DFT results

Crystal & Space group & Theory & Formation energy [eV atom⁻¹] \\
\hline
Cu$_2$ReCl$_6$ & No. 14 & r²SCAN+rVV10 & -0.8 \\